Calculated properties

the transition state of the gas-phase abstraction Hf(CH3O)4 + O → Hf(CH3O)3(HCHO) + OH (triplet path) was studied in ωB97X-D3(BJ), where its d(C–H) of the breaking bond equals 1.16 Å, its C-H Mayer bond order (breaking bond) equals 0.82, its interatomic distance R(O-H) of the incipient bond equals 1.66 Å and its Mayer bond index for the forming O-H bond equals 0.16.

Within ωB97X-D3(BJ), the gas-phase abstraction Ti(CH3CH(CH3)O)4 + OH → Ti(CH3CH(CH2)O)(CH3CH(CH3)O)3 + H2O is found to have a C–H interatomic distance for the bond that reacts in the first reactant of 1.10 Å, a MBO(C–H) for the reacting bond in the first reactant of 0.96, an atomic charge of Ti in the first reactant from Hirshfeld population analysis of 0.60 e and a C Hirshfeld charge (reaction site, first reactant) of -0.12 e.

Within ωB97X-D3(BJ), the reactant complex of the gas-phase abstraction Rh(C2H4)2(acac) + F → Rh(CH3C(O)CHC(CH2)O)(C2H4)2 + HF (doublet; acac: acetylacetonate) is found to have a C–H distance (bond broken in the reaction) of 1.10 Å, a Mayer bond order for the carbon–hydrogen bond that undergoes cleavage in the reaction of 0.95, a separation of the fluorine and hydrogen atoms between which the reaction forms a bond of 4.18 Å and a Mayer bond order of the F–H bond formed in the reaction of 0.00.

Within ωB97X-D3(BJ), the vapor-phase conversion of Hf(CH3O)4 and OH into Hf(CH3O)3(HCHO) and H2O by an abstraction mechanism is found to have a C–H interatomic distance for the bond that reacts in the first reactant of 1.10 Å, a MBO(C–H) for the reacting bond in the first reactant of 0.98, an atomic charge of Hf in the first reactant from Hirshfeld population analysis of 0.88 e and a C Hirshfeld charge (reaction site, first reactant) of -0.03 e.